DFT results

YbZrO3 (space group R3c, no. 161)
functional: r²SCAN
magnetic moment per atom: 0.00 μ_B/atom

ZnGeP2 (zinc germanium phosphide) (space group Pna21, no. 33)
functional: r²SCAN
magnetic moment per atom: 0.00 μ_B/atom

MgGa4N4 (space group R3m, no. 160)
functional: HSE
magnetic moment per atom: 0.00 μ_B/atom

ZrTe3 (space group P21/m)
functional: r2SCAN+D4
magnetic moment per atom: 0.00 μ_B/atom

Na2Li4Au3In3 (space group I-4m2, no. 119)
functional: r²SCAN
magnetic moment per atom: 0.00 μ_B/atom

CsB3H8 (cesium octahydrotriborate) (space group Cmc21, no. 36)
functional: r²SCAN
magnetic moment per atom: 0.00 μ_B/atom

PbHgO3 (space group R-3c, no. 167)
functional: r²SCAN
magnetic moment per atom: 0.00 μ_B/atom

SiAsH (space group P21/m, no. 11)
functional: r2SCAN+rVV10
magnetic moment per atom: 0.00 μ_B/atom

KMg2Cd2As3 (space group P-4m2, no. 115)
functional: r²SCAN
magnetic moment per atom: 0.00 μ_B/atom

Ca3(SeO3)2Cl2 (space group C2/m, no. 12)
functional: r²SCAN
magnetic moment per atom: 0.00 μ_B/atom

LiCa2NS (space group P4/mmm, no. 123)
functional: r²SCAN
magnetic moment per atom: 0.00 μ_B/atom

Li2As (space group Pnma, no. 62)
functional: r²SCAN
magnetic moment per atom: 0.00 μ_B/atom

TlF (space group F-43m)
functional: r2SCAN+rVV10
magnetic moment per atom: 0.00 μ_B/atom

Mn2Be3B (space group P63/mmc, no. 194)
functional: r²SCAN
magnetic moment per atom: 0.00 μ_B/atom

ThPI (space group P4/nmm, no. 129)
functional: r2SCAN+rVV10
magnetic moment per atom: 0.00 μ_B/atom

KNa3Mg4(BO3)4 (space group R3, no. 146)
functional: r²SCAN
magnetic moment per atom: 0.00 μ_B/atom

LiMoIr8 (space group P4/m, no. 83)
functional: r²SCAN
magnetic moment per atom: 0.00 μ_B/atom

TlGaF4 (space group C2/c)
functional: HSE
magnetic moment per atom: 0.00 μ_B/atom

beta-platinum dioxide (space group Pnnm, no. 58)
functional: HSE
magnetic moment per atom: 0.00 μ_B/atom

HgO (mercury(II) oxide) (space group Cmcm, no. 63)
functional: rev-vdW-DF2
magnetic moment per atom: 0.00 μ_B/atom

Y2ONCl (space group P3m1, no. 156)
functional: r2SCAN+D4
magnetic moment per atom: 0.00 μ_B/atom

NbOs3 (space group Pm-3m)
functional: r²SCAN
magnetic moment per atom: 0.00 μ_B/atom

Cs3AgO (space group Pm-3m, no. 221)
functional: r²SCAN
magnetic moment per atom: 0.00 μ_B/atom

Mg3(BO3)F3 (space group P63/m)
functional: r²SCAN
magnetic moment per atom: 0.00 μ_B/atom